With PBE0-D3(BJ)//ωB97X-D3(BJ), we obtain for Cl⁺ fragment ion production via e⁻ + IrCl₂(OH) → IrCl(OH) + Cl⁺ + 2e⁻ in the gas phase (remark: not checked against measurements; a ground state's spin is unsure) a thermochemical threshold energy at 0 K of 15.77 eV. With HSE06, we obtain for a manganese substitutional in c-silicon (charge -1, spin 2, about Cs symmetry, nucleus: Si with 4 Si at 2.33 to 2.36 Å, 3.87 Å from the atom with the most spin, mean of 2 alike) (remark: may be spin-contaminated; the isotropic part lacks core polarization) a principal ²⁹Si hyperfine value (smallest in size) of -3.60 MHz, a principal ²⁹Si hyperfine value (middle in size) of -3.75 MHz and a principal ²⁹Si hyperfine value (largest in size) of -4.78 MHz. With r2SCAN+rVV10, we obtain for MoCl5 adsorbed on a full inhibitor layer of bis(dimethylamino)dimethylsilane (bound by SiMe2(NMe2)2 + H* → SiC4H12N* + C2H7N; 1.4 per nm²) on OH-covered Cu₂O(100) (5.6 bridging OH per nm²), a model for native Cu oxide (1.43 nm² of surface per supercell) a shortest distance from the molecule's Cl to the surface's H of 2.27 Å, a shortest distance from the molecule's Cl to the surface's Cu of 2.64 Å, a shortest distance from the molecule's Mo to the surface's O of 2.17 Å, a height of the precursor's Mo above the undisturbed layer's top heavy atom of -1.3 Å and a net Bader charge of the adsorbed molecule of -1.11 e. With RPBE, we obtain for the H interstitial at the (111) twin boundary of MnP-type NiSi (solute concentration per unit boundary area: 0.88 nm⁻²) (remark: not checked against measurements) a segregation energy from the same sort of site in bulk NiSi (negative if bound) (most stable site) of -0.71 eV. Calculations on a surface Ru atom (bonded to H, 6 Al and 4 Ru; level with the adsorbate-free surface's top heavy atom; one of 2 alike) beside reacted PH3 (split into HP (on Ru) and 2 × H (on Ru)) on pristine RuAl(110) (surface coverage 1.00 nm⁻²) with PBEsol ΔSCF on r2SCAN+rVV10 geometries (remark: its lab check passed, but had no case like this; other products may be lower) yield a core-level Ru 3d5/2 binding-energy shift (relative to the substrate's own line) of -0.06 eV. Calculations on the gas-phase reaction Ti(CH3)Cl3 → TiCl3 + CH3 with ωB97M(2)//PBE0-D3(BJ) yield a reaction enthalpy at 298 K of 224.2 kJ/mol. Calculations on arsenic on the aluminum site in sapphire (aluminum oxide) (charge +2, atom: Al with 6 O at 1.81 to 2.06 Å, 2.7 Å from the defect) with HSE06 ΔSCF on r2SCAN geometries (remark: such values missed their lab check, which had only other elements) yield a core-level Al 2p binding-energy shift (relative to the perfect crystal) of 1.11 eV. With HISS, we obtain for Si dangling bond with two Si and one O back bonds near the interface of Si(001) with a ZrO₂/SiO₂ stack (0.6 Å into the Si from interface 1, the upper (001) face of Si against SiO2, Fermi level at the VBM of Si, against H2 molecules) (remark: one site in one model; not checked against measurements) a formation energy from the H-passivated site (charge +1) of 0.83 eV, a formation energy from the H-passivated site (charge 0) of 1.34 eV and a formation energy from the H-passivated site (charge -1) of 3.03 eV. With HSE06, we obtain for Cr on Si's site in alpha-quartz SiO2 in P3221 (charge -2, spin 2, about C2 symmetry, nucleus: O with 2 Si at 1.59 to 1.64 Å, 4.34 Å from the atom with the most spin, mean of 2 alike) a principal ¹⁷O hyperfine value (smallest in size) of -0.42 MHz, a principal ¹⁷O hyperfine value (middle in size) of -0.45 MHz, a principal ¹⁷O hyperfine value (largest in size) of -0.94 MHz and a core-polarization part of the isotropic ¹⁷O hyperfine coupling of 0.03 MHz. With CCSD(T)//PBE0-D3(BJ), we obtain for the gas-phase reaction SiF3(NHtBu) → SiF3 + NHtBu (remark: not checked against measurements) a bond dissociation enthalpy at 298 K of 476.7 kJ/mol. Calculations on the gas-phase dissociative ionization e⁻ + Ti(iPr)(OMe)3 → Ti(OMe)3⁺ + iPr + 2 e⁻ with r2SCAN-D4//ωB97X-D3(BJ) (remark: not checked against measurements) yield a thermochemical threshold energy at 0 K of 8.50 eV. Calculations on an O atom (bonded to 2 Ga and 1 Zn; 2.87 Å from the defect) at an O vacancy holding one H (charge +1; as H on metal; the missing O was bonded to 1 Ga and 3 Zn; nearest metals Zn at 1.7 Å, Zn at 1.9 Å, Zn at 2.1 Å, Ga at 2.7 Å and In at 3.5 Å) in amorphous 1:2:1 indium-gallium-zinc oxide with r2SCAN (remark: such values missed their lab check; a learned potential made the glass) yield a quadrupole coupling C_Q of ¹⁷O of 5.34 MHz and a field-gradient asymmetry η of 0.54.